Computed values

Q: What does r2SCAN give for Au6Ca2In3 [Cmmm]?
A: The NN Au–Au separation is 2.70 Å, the nearest-neighbour Au–In distance is 2.78 Å and the nearest-neighbour Ca–Au distance is 3.03 Å.

Task: estimate the r2SCAN shifted to the HSE06 gap result for BaCs2O6P2 [R-3m].
Answer: photon energy hν at the 1 per micron onset of direct absorption 6.56 eV, calculated onset–gap separation (E_onset − E_gap) 0.52 eV, photon energy hν at the 10 per micron onset of direct absorption 6.91 eV, α at 589 nm (direct transitions only) 0.00 per μm and ideal solar cell efficiency for a 0.5 μm thick absorber with direct absorption only 0.0 %

Q: What does r2SCAN give for Rh6Ge2Si [P-62m]?
A: The DOS at the Fermi level is 0.81 per eV per atom.

Q: What does HSE06 give for AsI6MnTl [P312]?
A: The calculated E_gap is 2.4 eV.

Q: What does r2SCAN give for Ag8Cu [Immm]?
A: The resistivity–mean free path product along the worst axis is 9.31 ×10⁻¹⁶ Ω m².

Q: What does r2SCAN give for Ca2IrZn3 [P63/mmc]?
A: The L* value is 78, the colour parameter a* is 6, the CIELAB b* is 2 and the CIELAB chroma C* is 6.

Q: What does r2SCAN+U+rVV10 give for Cl2CrF2In2 [P-1]?
A: The nearest-neighbour Cr–F distance is 1.97 Å, the nearest-neighbour Cr–Cl distance is 2.45 Å and the nearest-neighbour In–F distance is 2.55 Å.

Q: What does r2SCAN+rVV10 give for AtRhTe [C2/m]?
A: The mh* (8° from a*) is 0.61 m_0, the hole eff. mass (b direction) is 1.1 m_0 and the hole effective mass at 8 degrees from the crystallographic c direction is 1.7 m_0.

Task: estimate the r2SCAN result for AgAl4Ge3La2 [P-4m2].
Answer: absorption cross section per unit volume of a small sphere in water from 400 to 700 nm 14 μm²/μm³ and absorption cross section per unit volume of a small sphere in water from 700 to 1350 nm 4.1 μm²/μm³

Q: What does r2SCAN give for the 99Ru Mössbauer spectrum of HfRuIr2 [P4/mmm]?
A: The isomer shift (IS) at the Ru site relative to Ru metal is -0.15 mm/s, the signed quadrupole coupling constant (QCC) of Ru is 0.14 mm/s, the electric field gradient Vzz at Ru is 1.82 ×10²¹ V/m² and the EFG asymmetry (Ru) is 0.00.

Q: What does r2SCAN give for IrLa6Ni2 [P21/c]?
A: The Bader partial charge averaged over La sites is 0.88 e, the Bader partial charge averaged over Ni sites is -1.63 e and the Bader partial charge averaged over Ir sites is -1.98 e.

Q: What does r2SCAN give for AlCa4Ga2 [R-3m]?
A: The reflectivity (450 nm) is 59 %, the reflectivity (550 nm) is 60 %, the reflectivity (633 nm) is 57 % and the reflectivity (650 nm) is 57 %.